DFT results

| compound | symmetry | functional | remark | calculated bandgap energy [eV] |
|---|---|---|---|---|
| BaSrAl4Ge4 | Cmmm | optB88-vdW | doubtful: it relaxed to a cell whose proportions differ from the given one's by over 8% | 0.00 |
| Ti2CAs | R-3m | HSE06 hybrid DFT | - | 0.00 |